zinc-blende MgSe (space group F-43m), +1.12% shear strain between [001] and [110] by GLLB-SC -> calculated VBM–CBM gap 4.93 eV [measured: unstrained MgSe (zincblende, F-43m): band gap = 4.0 eV]
Mn7Ga2O6 (space group C2/m) by HSE06 -> mean density of states in a window of roughly ±0.4 eV centred on E$_F$ 0.194 states/eV per atom, spin polarisation of the electronic states near the Fermi level 46.28 %, highest spin magnetic moment among all atomic sites 4.130 μB
Mg$_3$Y$_4$Sn (space group R$\bar{3}$m) by MS-PBEl -> heat of formation -0.33 eV per atom
Fe$_5$Ir (space group Cmmm) by MACE-MPA-0 (machine-learned potential) -> average volume per atom 12.6 Å^3/atom